Computed values

Ca3MgSe4 (P4/mmm); r2SCAN+rVV10; electric field gradient V_zz at Mg: -0.66 ×10²¹ V/m²; asymmetry parameter η of the Mg EFG tensor: 0.00; magnitude of C_Q(Mg): 3.16 MHz; highest Mg NQR frequency: 0.947 MHz
VNpRbCl₆ (P3̄1c, trigonal); r2SCAN+U+rVV10; atomic volume: 31.4 A^3/atom
Ag₂PdRhBa₆ (P2₁/c, monoclinic); r²SCAN; ω_p: 1.69 eV; root-mean-square Fermi velocity: 2.40 ×10⁵ m/s; product of resistivity and mean free path: 44.2 ×10⁻¹⁶ Ω m²; ω_p,min: 1.45 eV; plasma frequency along the direction where it is highest: 1.93 eV; resistivity × MFP along the best axis: 33.6 ×10⁻¹⁶ Ω m²
ThCr2Si2-type Ni₂KSe₂; r²SCAN; average on-site plus induced spin moment μ_s per Ni: 1.18 μB
Au₉Ag₂Ca₃ (Immm, orthorhombic); r²SCAN; Ca 3d projected DOS at the Fermi level (states/eV per Ca atom): 0.21; Ag 4d projected DOS at the Fermi level (states/eV per Ag atom): 0.035; Au 5d projected DOS at the Fermi level (states/eV per Au atom): 0.053
YFe2Br8 (Cm); HSE06; maximum absolute site-projected moment within Fe spheres: 3.89 μB; maximum absolute site-projected moment within Br spheres: 0.20 μB
TaUCaO₆ (P3̄1c, trigonal); r2SCAN+U; theoretical band gap: 2.34 eV
Nb6NiRh (Pm-3); r²SCAN (remark: metallic, and in good metals electrons carry most of the heat); Wiedemann–Franz estimate of κ_e at room temperature: 9.6 W/(m·K); ratio of bulk to shear moduli (K/G): 2.34; speed of longitudinal sound waves: 5.97 km s⁻¹; transverse acoustic velocity: 3.11 km s⁻¹; average acoustic velocity: 3.48 km s⁻¹; Debye temperature (Θ_D): 406 K; minimum lattice thermal conductivity κ_min: 1.0 W/(m·K)